ZrC [Fm-3m], dissolved Cu, rich limits set by the pure elements or spontaneous vacancies, ignoring other compounds by r2SCAN (remark: this method missed its lab check; this route is in doubt) → equilibrium activation energy for diffusion by the Zr vacancy mechanism, relative to its most stable site (Zr-rich limit) 12.45 eV, activation energy for Zr-vacancy-mediated diffusion at equilibrium under C-rich conditions, referenced to the most stable site 9.02 eV
ZrN [Fm-3m], dissolved Cu, rich limits set by the pure elements or spontaneous vacancies, ignoring other compounds by r2SCAN (remark: this method missed its lab check) → equilibrium activation energy for diffusion by the Zr vacancy mechanism, relative to its most stable site (Zr-rich limit) 6.32 eV, activation energy for N-vacancy-mediated diffusion at equilibrium under Zr-rich conditions, referenced to the most stable site 3.01 eV, activation energy for Zr-vacancy-mediated diffusion at equilibrium under N-rich conditions, referenced to the most stable site 2.88 eV, equilibrium activation energy for diffusion by the N vacancy mechanism, relative to its most stable site (N-rich limit) 8.43 eV